Calculated properties

GGA-PBEsol predicts that the Ruddlesden–Popper (RP) compound Ba4Hf3O10 (epitaxial (001) film at 0% misfit strain, I4/mmm symmetry, axes referred to the undistorted Ruddlesden-Popper cell, a ≤ b) (remark: the same calculation in PBEsol on the r2SCAN+rVV10 structure missed its lab check; its symmetry isn't settled) has an optical permittivity along a of 4.58, an optical permittivity along b of 4.58 and an optical permittivity along c of 4.62.
PBEsol on r²SCAN+rVV10 geometries gives the Ruddlesden–Popper (RP) compound Ba5Hf4O13 (unstressed I4/mmm phase, ideal Ruddlesden-Popper setting with a ≤ b) (remark: this method missed its lab check) an optical permittivity along a of 4.61, an optical permittivity along b of 4.61 and an optical permittivity along c of 4.63.
DFT-LDA gives rocksalt CaO with 2 Ca replaced by Mg in a supercell of 16 formula units (one quasi-random cell, stress-free, space group Fmmm, pseudocubic axes a ≤ b ≤ c) (remark: the same calculation in PBEsol on the r2SCAN+rVV10 structure missed its lab check) an optical permittivity along a of 3.83, an optical permittivity along b of 3.84 and an optical permittivity along c of 3.84.
PBEsol on r²SCAN+rVV10 geometries gives perovskite-type BaTiO3 incorporating 1 Ga on the Ti sublattice and 1 H in the interstices per 8 formula units (minimum-energy configuration among those sampled, fully optimized, P1 symmetry, a ≤ b ≤ c in pseudocubic notation) (remark: this method missed its lab check) an optical permittivity along a of 5.92, an optical permittivity along b of 5.66 and an optical permittivity along c of 5.52.
PBEsol on r²SCAN+rVV10 geometries gives the Ruddlesden-Popper phase Sr4Ti3O10 with 1 Pb substituted for Sr in a cell of 2 formula units (σ = 0, P1, ideal-RP-cell axes, a ≤ b) (remark: this method missed its lab check) an optical permittivity along a of 6.11, an optical permittivity along b of 6.04 and an optical permittivity along c of 5.86.
DFT-LDA gives perovskite-type BaZrO3 with 1 Ba atom and 1 O atom removed from a cell of 8 formula units (lowest-energy arrangement found, fully relaxed cell, space group Amm2, pseudocubic a ≤ b ≤ c) (remark: the same calculation in PBEsol on the r2SCAN+rVV10 structure missed its lab check) an optical permittivity along a of 4.80, an optical permittivity along b of 4.80 and an optical permittivity along c of 4.71.
PBEsol on r²SCAN+rVV10 geometries gives perovskite-type GdScO3 (orthorhombic Pnma film, (110) epitaxy, isotropic in-plane strain +2%, pseudocubic axes b ≥ a) (remark: this method missed its lab check) an optical permittivity along a of 4.92, an optical permittivity along b of 4.92 and an optical permittivity along c of 4.67.
PBEsol on r²SCAN+rVV10 geometries predicts that perovskite SrZrO3 with 1 In and 1 Ta both substituting for Zr per 8 formula units (zero-stress geometry in P-1, lowest-energy atomic arrangement found, axes chosen so that apc ≤ bpc ≤ cpc) (remark: this method missed its lab check) has an optical permittivity along a of 4.63, an optical permittivity along b of 4.65 and an optical permittivity along c of 4.65.
GGA-PBEsol predicts that (Y, Sb) co-doped rutile TiO2 with 1 Y and 1 Sb on Ti sites in 16 formula units (stress-free Cm structure, most stable atomic arrangement found, ideal rutile cell setting (a ≤ b)) (remark: the same calculation in PBEsol on the r2SCAN+rVV10 structure missed its lab check; the rutile cell can't hold a distortion that may lower it) has an optical permittivity along a of 6.67, an optical permittivity along b of 6.67 and an optical permittivity along c of 7.71.
GGA-PBEsol predicts that SrZrO3 (perovskite, 8 f.u.) with Nb-for-Zr substitution (×2) and Sr vacancy (×1) (minimum-energy configuration among those sampled, fully optimized, P1 symmetry, a ≤ b ≤ c in pseudocubic notation) (remark: the same calculation in PBEsol on the r2SCAN+rVV10 structure missed its lab check) has an optical permittivity along a of 4.87, an optical permittivity along b of 4.85 and an optical permittivity along c of 4.92.
GGA-PBEsol predicts that a (100)-oriented anatase TiO2/GeO2 superlattice (2 and 2 cation planes in turn, stress-free, space group Pmna, the ideal anatase cell's axes) (remark: the same calculation in PBEsol on the r2SCAN+rVV10 structure missed its lab check) has an optical permittivity along a of 5.27, an optical permittivity along b of 5.38 and an optical permittivity along c of 5.25.